Se₂W, Se primary knock-on atom (PKA), 2H polytype, bonded to 3 W, 150-atom cell at 0 K, at r2SCAN+rVV10's lattice, kicked about 3° off [10-10], 65° from pointing at a bonded neighbour, on a line that passes 1.5 Å from the W atom 3.9 Å ahead, one trajectory after a recoil of 51.4 eV by r²SCAN molecular dynamics → recoil atom kinetic energy after 6.06 fs 49.22 eV, recoil atom kinetic energy after 8.12 fs 47.77 eV, recoil atom kinetic energy after 12.34 fs 44.00 eV, recoil atom kinetic energy after 19.1 fs 35.40 eV, recoil atom kinetic energy after 27.01 fs 23.42 eV, recoil atom kinetic energy after 41.42 fs 18.92 eV
a Si vacancy with added 3 H near the interface of Si4O5N2 on Si(001), 1.0 Å into the Si from interface 1 by r²SCAN (remark: one site in one model; a nearby site is lower; a lower state of another sort isn't counted; not checked against measurements) → total detachment energy of 3 H to free atoms at unchanged charge state -1 8.94 eV
gaseous Ni(OH)(dmap), name: (1-dimethylamino-2-propoxo)(hydroxo)nickel by G0W0@ωB97X-D3(BJ)//ωB97X-D3(BJ) (remark: not checked against measurements) → binding energy of occupied level 1, counted from the highest, with levels of like energy grouped 8.8 eV, binding energy of occupied level 2, counted from the highest, with levels of like energy grouped 9.2 eV, binding energy of occupied level 3, counted from the highest, with levels of like energy grouped 9.3 eV, binding energy of occupied level 4, counted from the highest, with levels of like energy grouped 9.4 eV, binding energy of occupied level 5, counted from the highest, with levels of like energy grouped 9.9 eV, binding energy of occupied level 6, counted from the highest, with levels of like energy grouped 10.0 eV
In-Ga-Zn oxide (amorphous, 5:1:3 metal atomic ratio), O atom (bonded to 1 In, 1 Ga and 2 Zn; 3.94 Å from the defect) at interstitial H (charge +1; as a hydroxyl; nearest metals In at 2.6 Å, In at 2.6 Å, In at 2.7 Å, In at 2.7 Å and In at 2.8 Å) by r²SCAN (remark: such values missed their lab check; a learned potential made the glass) → ¹⁷O QCC (C_Q) 2.79 MHz, electric field gradient asymmetry parameter 0.67
4H-CSi [P6₃mc], pair made of substitutional Sc on the Si site and the C vacancy, in its lowest form at each charge by HSE (remark: not checked against measurements) → (+1/0) donor level above the valence band 1.52 eV, rate of change with pressure of E_T − E_V for the (+1/0) level -1 meV/GPa, pressure coefficient of the depth of the (+1/0) charge transition level below the conduction band edge 3 meV/GPa
Ga₂O₃ in the amorphous phase, O atom (bonded to 3 Ga; 3.65 Å from the defect) at interstitial H (charge -1; as a hydroxyl; nearest metals Ga at 2.5 Å, Ga at 2.5 Å, Ga at 2.7 Å, Ga at 2.9 Å and Ga at 3.1 Å) by LAK on r²SCAN geometries (remark: such values missed their lab check; a learned potential made the glass; metals trap two of the electrons) → ¹⁷O QCC (C_Q) 5.91 MHz
fluorinated α-Al2O3(0001), with 15.3 bridging F per nm², then modified (O replaced by 2 F: 0.7 per nm²), recoil ejection of O from the surface, kick along the outward normal to the O atom, which has 3 O-Al bonds to the surface and lies 4.54 Å below the highest atom, 1.37 nm² cell at 0 K by r²SCAN (remark: on a coarse k-mesh that may miss the band edges) → calculated pre-kick E_gap of the slab 6.90 eV
amorphous In-Ga-O with In:Ga = 1:2, O atom (bonded to 1 In and 2 Ga; 2.32 Å from the defect) at interstitial H (charge -1; as a hydroxyl; nearest metals Ga at 2.4 Å, Ga at 2.6 Å, In at 2.6 Å, Ga at 2.7 Å and In at 3.0 Å) by r²SCAN (remark: such values missed their lab check; a learned potential made the glass; metals trap two of the electrons, and in HSE06 such forms are almost never as stable as charge +1) → ¹⁷O QCC (C_Q) 5.10 MHz, electric field gradient asymmetry parameter 0.61